Calculated properties

Formula  Symmetry  Functional  Result
Zr8Bi  I4/mmm  DFT (r2SCAN)  mean Bader atomic volume of zirconium 22.2 Å^3; mean Bader atomic volume of bismuth 32.4 Å^3
Zr2Ag  P4/nmm  DFT (r2SCAN)  mean Bader atomic volume of zirconium 21.1 Å^3; mean Bader atomic volume of silver 20.8 Å^3
Tl2Zn3TcF12  R-3m  DFT (r2SCAN)  mean Bader atomic volume of thallium 34.2 Å^3; mean Bader atomic volume of zinc 8.6 Å^3; mean Bader atomic volume of technetium 10.4 Å^3; mean Bader atomic volume of fluorine 14.8 Å^3
La2Cu2AsO2Te  P4mm  DFT (r2SCAN)  mean Bader atomic volume of lanthanum 19.9 Å^3; mean Bader atomic volume of copper 14.4 Å^3; mean Bader atomic volume of arsenic 25.6 Å^3; mean Bader atomic volume of oxygen 13.4 Å^3; mean Bader atomic volume of tellurium 34.6 Å^3